{"compound": "Al(CH3)2 on Ru(10-15)", "method": "RPBE//rev-vdW-DF2", "remark": "the same calculation in rev-vdW-DF2 missed its lab check; some starts fell apart, so it may be short-lived", "formation energy referenced to solid Al and gas-phase CH4 and H2 [eV]": -0.32}
{"compound": "interstitial H near the interface of Al2O3 on As-terminated In0.5Ga0.5As(001)", "system": "9.2 Å into the In0.5Ga0.5As from interface 1, the upper As-terminated (001) face of In0.5Ga0.5As against Al2O3, bonded to 1 As + 1 In at charge +1, bonded to 1 Ga at charge -1", "method": "HISS", "remark": "one site in one model; one charge is only metastable; the same calculation in HSE06 missed its lab check", "defect transition level (+1/0) above EV of In0.5Ga0.5As [eV]": 1.30}
{"compound": "CHC on Pt(111)", "method": "RPBE//rev-vdW-DF2", "remark": "the same calculation in rev-vdW-DF2 missed its lab check", "formation energy referenced to gas-phase CH4 and H2 [eV]": 3.72}
{"compound": "InAs (indium arsenide)", "system": "Li atom occupying an In lattice site (Li_In), [defect] = 1×10²⁰ cm⁻³, q = -2, ignoring scattering from mobile carriers", "method": "r2SCAN + T-matrix and Boltzmann transport", "remark": "this method missed its lab check on dopants that give free carriers; the defect's scattering is probably a little low; the change in the bonds probably reaches beyond the atoms calculated; the host's gap nearly or wholly closes in this functional", "mean phonon-defect scattering rate at 0.5 THz (force-constant perturbation only) [ns⁻¹]": 0.18, "mean phonon-defect scattering rate at 1 THz (force-constant perturbation only) [ns⁻¹]": 7.9, "mean phonon-defect scattering rate at 1.5 THz (force-constant perturbation only) [ns⁻¹]": 50, "mean phonon-defect scattering rate at 2 THz (force-constant perturbation only) [ns⁻¹]": 42}
{"compound": "unimolecular gas-phase decomposition of MnI(CO) to MnI + CO", "method": "PBE0-D3(BJ)//ωB97X-D3(BJ)", "remark": "not checked against measurements", "bond dissociation energy (BDE) at 0 K [eV]": 0.76}
{"compound": "hydroxylated monoclinic HfO2(-111), with 2.3 terminal OH and 2.3 bridging OH per nm²", "system": "C atom (bonded to 2 H, C and Ga, and to Hf of the surface) of intact adsorbed GaEt3, coverage 0.76 per nm²", "method": "PBEsol ΔSCF on r2SCAN+rVV10 geometries", "remark": "its lab check passed, but had no case like this", "C 1s binding energy (referenced to the vacuum level of the adsorbate-free surface, calibrated to one measured line) [eV]": 288.37}
{"compound": "hydroxylated MgO(111), with 13.1 bridging OH per nm²", "system": "band of the Hf-O stretch of O bonded to Hf and three Mg (mixed with the skeletal bend at Mg bonded to six O; bend of OH bonded to three Mg; one mode per cell) at the reacting site after the step O-H* + HfCl4 → O-HfCl3* + HCl, slab model with a cell area of 0.9 nm²", "method": "rev-vdW-DF2", "remark": "not checked against measurements; the product may have lower forms", "infrared intensity I⊥ (per cell, field perpendicular to the surface plane) [km/mol]": 43}
{"compound": "bare Ge(100), with buckled dimers (p(2×2))", "system": "C atom (in C2H5; bonded to 2 H and C, and to Ge of the surface) of reacted ZnEt2 (split into C2H5Zn (on Ge) and C2H5 (on Ge)), coverage 0.78 per nm²", "method": "PBEsol ΔSCF on r2SCAN+rVV10 geometries", "remark": "its lab check passed, but had no case like this; other products may be lower", "C 1s binding energy (referenced to the vacuum level of the adsorbate-free surface, calibrated to one measured line) [eV]": 288.91}
{"compound": "amorphous InGaZnO4", "system": "reaction In-O + H2O → In-OH + H-O of one molecule with one In-O bond, at one 2.13 Å bond picked for a low transition state, with the attacked In bonded to 5 O, and the leaving O to 1 Ga and 2 In at angles of 94° and 120° to the bond", "method": "PBE0-D3(BJ) on r2SCAN+rVV10 geometries", "remark": "the same calculation in r2SCAN+rVV10 missed its lab check on reaction energies; a learned potential made the glass; other bonds change too; the search is unsure in glasses with a metal; the attacked bond doesn't fully break", "energy of the product minus that of the free molecule plus the empty glass [eV]": -0.02}
{"compound": "a-InGaZnO (In:Ga:Zn = 10:1:1)", "system": "O atom (bonded to 4 In; 3.27 Å from the defect) at an O vacancy holding one H (charge +1; as H on metal; the missing O was bonded to 3 In; nearest metals In at 2.1 Å, In at 2.2 Å, In at 2.3 Å, In at 3.5 Å and In at 3.8 Å)", "method": "r2SCAN meta-GGA", "remark": "such values missed their lab check; a learned potential made the glass", "electric quadrupole coupling constant C_Q of the O-17 nucleus [MHz]": 3.17, "EFG asymmetry parameter η": 0.28}
{"compound": "a-InGaZnO (In:Ga:Zn = 2:2:1)", "system": "O atom (neighbours Ga at 1.84 Å (which has 4 O), Zn at 1.92 Å (4 O), In at 2.20 Å (6 O)), defect-free quenched configuration #7", "method": "LAK ΔSCF on r2SCAN geometries", "remark": "not checked against measurements; a learned potential made the glass", "ΔBE(O 1s) relative to the O mean in the defect-free film [eV]": -0.28}
{"compound": "transition structure for PtH(OH)Cl2(CO)2 formation from PtCl2(CO)2 and H2O by gas-phase oxidative addition", "system": "singlet-state reaction", "method": "ωB97X-D3(BJ)", "d(O–H) of the breaking bond [Å]": 1.45, "O-H Mayer bond order (breaking bond)": 0.31, "Pt···O separation in the nascent bond [Å]": 2.03, "Mayer bond index for the forming Pt-O bond": 0.65, "Pt···H separation in the nascent bond [Å]": 1.61, "Mayer bond index for the forming Pt-H bond": 0.58}
{"compound": "uncovered (110) face of molybdenum", "system": "O atom (bonded to C and Hf, and to Mo of the surface; one of 3 alike) of intact adsorbed Hf(OMe)4, adsorbate coverage of 0.89 per nm²", "method": "r2SCAN ΔSCF on r2SCAN+rVV10 geometries", "remark": "not checked against measurements", "core-level O 1s binding-energy shift (relative to O bonded to C and Hf in gaseous Hf(OMe)4, after adding the adsorbate-free surface's work function) [eV]": -0.68, "initial-state part of the O 1s shift (relative to O bonded to C and Hf in gaseous Hf(OMe)4, after adding the adsorbate-free surface's work function) [eV]": 1.88, "final-state (screening) part of the O 1s shift (relative to O bonded to C and Hf in gaseous Hf(OMe)4, after adding the adsorbate-free surface's work function) [eV]": -2.56}
{"compound": "single gas-phase pair of neutral B and Ca atoms", "system": "lowest state identified, atoms colliding head-on, vs. initial relative kinetic energy", "method": "scalar-relativistic Hartree-Fock", "remark": "not checked against measurements", "distance of closest approach r0 at E = 1 eV [Å]": 1.908, "distance of closest approach r0 at E = 3 eV [Å]": 1.699, "distance of closest approach r0 at E = 10 eV [Å]": 1.326, "distance of closest approach r0 at E = 30 eV [Å]": 0.994, "distance of closest approach r0 at E = 100 eV [Å]": 0.732, "distance of closest approach r0 at E = 300 eV [Å]": 0.4969}
{"compound": "the reaction Al(CH3O)Cl2* → AlCl2* + CH3O* on Al-terminated Al3Ta(110)", "method": "optB88-vdW//rev-vdW-DF2", "remark": "the same calculation in rev-vdW-DF2 missed its lab check", "activation barrier relative to the adsorbed reactant [eV]": 0.95, "energy of the activated complex relative to the reactant in the gas phase [eV]": -1.90}
{"compound": "wurtzite ZnO alloyed with Mg at 25% of cation sites, where Mg-containing and Mg-free basal cation planes alternate", "system": "Zn36Mg12O48 cell relaxed to zero stress, P reversal in 48 f.u., lowest-energy path obtained with no constraints imposed", "method": "DFT-LDA", "remark": "not checked against measurements", "energy barrier to polarisation reversal, ΔEb [meV per formula unit]": 60.8}
{"compound": "Si (silicon)", "system": "Zn–C complex (Zn_Si–C_Si), charge 0, spin 1, about C3v symmetry, nucleus: Si with 4 Si at 2.35 to 2.37 Å, 3.86 Å from the atom with the most spin, mean of 6 alike", "method": "r2SCAN on HSE06 geometries", "remark": "the isotropic part lacks core polarization", "²⁹Si a_iso [MHz]": -8.46, "²⁹Si anisotropic HFCC A_aniso (A∥ = A_iso + 2A_aniso) [MHz]": -2.40}
{"compound": "PF2 adsorbed on Al-terminated RuAl(100)", "method": "rev-vdW-DF2", "remark": "this method missed its lab check; some starts fell apart, so it may be short-lived", "energy of formation from HF(g), PH3(g) and H2(g) [eV]": -1.60}
{"compound": "Sr-site-substituted SrTiO3 in the perovskite structure (3 Ba per 4 f.u.)", "system": "lowest arrangement found, (110) film at -2% biaxial strain, space group Pmm2, pseudocubic axes a ≤ b", "method": "GGA-PBEsol", "remark": "the same calculation in r2SCAN+rVV10 missed its lab check; for one orientation of the dopants; the cell is polar, so this may be a frozen ferroelectric's response; r2SCAN+rVV10 missed a lab check of how strain shifts anatase's soft mode; omits the quantum motion that keeps real SrTiO3 non-polar", "ω_soft (E ∥ a) [cm-1]": 180, "frequency of the soft mode polarized along b [cm-1]": 180, "polar soft-mode frequency ωSM along c [cm-1]": 108, "soft-mode fraction of the ionic dielectric constant along a": 0.19, "soft-mode dielectric strength normalised to the sum over all polar phonons (E ∥ b)": 0.19, "proportion of the ionic dielectric response along c arising from the soft phonon": 0.11}
{"compound": "N segregated at the Σ5 (210)[001] symmetric tilt grain boundary in fcc Cu", "system": "one impurity atom per 0.86 nm²", "method": "RPBE", "remark": "only its sign in r2SCAN was checked against measurements", "change in Griffith work of interfacial separation per solute atom (Rice-Wang, negative if embrittling), solute kept at the site where cleavage finds it [eV]": -0.44}
{"compound": "interstitial H in amorphous In-Ga oxide (In:Ga = 1:1)", "system": "charge -1, as a hydroxyl whose O is bonded to Ga at 1.81 Å, Ga at 1.90 Å, with the next O 1.54 Å from H", "method": "r2SCAN meta-GGA", "remark": "a learned potential made the glass; this method's wavenumbers just missed their lab check", "ν_O-H (harmonic) [cm-1]": 2671, "O-H bond length [Å]": 1.016, "Bader charge of H [e]": 0.65}
{"compound": "amorphous In-Ga-Zn oxide (In:Ga:Zn = 3:2:1)", "system": "O atom (neighbours Ga at 1.82 Å (which has 3 O), In at 2.12 Å (5 O), In at 2.24 Å (6 O); 2.9 Å from the defect) at an O vacancy (charge +1; the missing O was bonded to 1 In and 2 Ga; nearest metals Ga at 1.8 Å, Ga at 2.1 Å, In at 2.6 Å, Ga at 3.3 Å and Zn at 3.6 Å)", "method": "LAK on r2SCAN geometries", "remark": "a learned potential made the glass; it may ionize in a larger cell; this form is never the stable one in HSE06", "s-projected atomic spin population (PAW sphere) [electrons]": 0.006, "p-orbital spin population in the atom's PAW sphere [electrons]": 0.062}
{"compound": "(101)-oriented α-cristobalite SiO2 with a single-silanol surface concentration of 4.9 × 10¹⁴ cm⁻²", "system": "surface O atom (bonded to H and Si, and to Hf of the adsorbate; level with the adsorbate-free surface's top heavy atom) beside the adsorbed product of the step O-Hf(NEtMe)3* + O3 → O-Hf(NEtMe)2(NMeCHMe-OOOH)* (earlier: Hf(NEtMe)4 binds at O-H and loses NEtMe as HNEtMe), adsorbate coverage of 0.61 per nm²", "method": "r2SCAN ΔSCF on r2SCAN+rVV10 geometries", "remark": "its lab check passed, but had no case like this; the product may have lower forms", "O 1s binding energy (referenced to the vacuum level of the adsorbate-free surface, calibrated to one measured line) [eV]": 538.90, "O 1s CLS relative to the substrate component [eV]": 0.93, "initial-state contribution to the O 1s core-level shift relative to the substrate peak [eV]": 0.81, "ΔBE_final(O 1s) vs. substrate peak [eV]": 0.12}
{"compound": "beta-silicon nitride", "system": "Mg atom occupying a Si lattice site (Mg_Si), q = -1, point group Cs", "method": "RPBE at r2SCAN's lattice", "mean Mg–N distance (defect Mg to 3 N neighbours) [Å]": 1.925}
{"compound": "wurtzite GaN with Mg on 4.17% of the cation sites and Ti on 4.17% of the cation sites", "system": "stress-free, one quasi-random Ga44Mg2Ti2N48 cell, single domain", "method": "r2SCAN meta-GGA", "remark": "not checked against measurements", "elastic constant C11 [GPa]": 345, "elastic constant C12 [GPa]": 132, "elastic constant C13 [GPa]": 99, "elastic constant C33 [GPa]": 371, "elastic constant C44 [GPa]": 93}
{"compound": "ZnO (zinc oxide)", "system": "vacancy–N complex (V_O–N_O), most stable geometry for each charge state", "method": "HSE06 hybrid DFT", "remark": "not checked against measurements", "defect relaxation volume in charge state +1 at EF = E_VBM [Å^3]": 12.6, "relaxation volume (charge state +1, electron reservoir at the CBM) [Å^3]": 15.2, "biaxial strain coefficient of the formation energy ((001) plane, tensile strain positive) in charge state +1, Fermi energy at the valence-band maximum [meV/%]": -156, "lowest slope of formation energy vs. tensile strain among defect orientations, uniaxial stress along [100], charge +1, Fermi level at the valence band maximum [meV/%]": -47, "max. dE_f/dε over orientations (uniaxial stress ∥ [100], tensile ε > 0, q = +1, EF = E_VBM) [meV/%]": -38}
{"compound": "reaction Cu(acac)2* → Cu(CH3C(O)CHC(CH2)O)(acac)* + H* on Al-terminated θ-CuAl2(001) precovered with 21.9 Cu per nm²", "system": "1.83 nm² cell, acac: acetylacetonate", "method": "optB88-vdW//rev-vdW-DF2", "remark": "the same calculation in rev-vdW-DF2 missed its lab check on clean surfaces' barriers; counts from the reactant's rearranged layer; the top may be too high, as its layer is in a higher form than the reactant's; the layer is metastable; the clean surface was searched harder than the layer; it binds differently on the clean surface", "ETS(covered) − ETS(clean), both relative to the gas phase [eV]": 1.21}
{"compound": "formation of surface-bound Al(Me-amd) and CH3CH(CH2)CH3 species from adsorbed Al(CH3CH(CH2)CH3)(Me-amd) on the Al/Sc-terminated Al3Sc(111) facet", "system": "Me-amd: N,N'-dimethylacetamidinate", "method": "r2SCAN+rVV10//rev-vdW-DF2", "remark": "the same calculation in rev-vdW-DF2 missed its lab check", "activation barrier relative to the adsorbed reactant [eV]": 1.24}
{"compound": "freestanding Hf0.5Zr0.5O2 membrane with (111) faces and 5 cation layers, derived from the polar oIII polymorph (Pca2_1)", "system": "P ∥ c, alternating Hf/Zr planes, 1 HCl(ads)/45 Å² on each face", "method": "r2SCAN+rVV10", "remark": "not checked against measurements; includes the effect of the field from its faces' net charge", "excess normal force per unit width per face along the 7.14 Å cell edge (positive in tension) [N/m]": 0.91, "excess in-plane normal force per unit width per face perpendicular to the 7.14 Å cell edge (positive in tension) [N/m]": 1.07, "excess shear stress abs(σ12) per slab surface (axis 1 along the 7.14 Å lattice vector) [N/m]": 0.20}
{"compound": "ZrCuSn", "space_group": "Pnma", "system": "r2SCAN structure, axes b < a < c", "method": "LAK", "ballistic conductance per unit area across the (111) plane [×10¹⁵ S/m²]": 0.341}
{"compound": "zinc-blende boron nitride", "system": "Ta atom occupying a B lattice site (Ta_B), charge state +2", "method": "HSE06 (partly with r2SCAN force constants) + T-matrix", "remark": "not checked against measurements; the defect's scattering is probably a little low; a weak resonance can come from the cell's size; from a small supercell, whose images affect the defect strongly", "resonant frequency of phonon–defect scattering [THz]": 3.7}
{"compound": "potassium interstitial in amorphous Ta4N5", "system": "relaxed from the largest voids, site-averaged", "method": "PBEsol on r2SCAN geometries", "remark": "not checked against measurements; a learned potential made the glass", "solution energy referenced to bulk K [eV]": 0.34}